Simulation summary

Calculations on gaseous SiH2I2 (name: diiodosilane) with ωB97M-V//ωB97X-D3(BJ) yield an iodine 5p content of the orbital containing the added electron in the relaxed negative ion of 42 %, a silicon 3p content of the orbital containing the added electron in the relaxed negative ion of 35 %, a silicon 3s content of the orbital containing the added electron in the relaxed negative ion of 18 % and a root-mean-square radius of the excess electron's orbital at the optimized anion geometry of 2.5 Å.